Simulation summary

* diffusion of niobium along the Σ3 (112)[1-10] symmetrical tilt grain boundary in body-centered cubic molybdenum: r2SCAN (remark: this method missed its lab check) energy of the substitutional Nb above the most stable state of Nb there 0.00 eV, energy of the pair of substitutional Nb and a vacancy on Mo sites above the most stable state of Nb there 2.57 eV
* in-plane Nb diffusion at the Rh(111)/TiN(111) coincidence interface (Ti-terminated TiN), lattices matched 16:13 by surface cells, in-plane rotation 13.9°, TiN lattice strained to fit by -0.4% and -0.4%: PBEsol (remark: the same calculation in r2SCAN missed its lab check; an idealized interface) energy of the substitutional Nb above the most stable state of Nb there 0.00 eV